We ran PBEsol + defect scattering theory on CaSi in No. 63 (remark: not checked against measurements; this defect holds the excess only above a site fraction of about 7e-10 at 400 °C) and found that its ρ_0 per at.% of excess Si, dilute limit, excess accommodated by off-center Si_Ca antisites is 48.7 uOhm cm.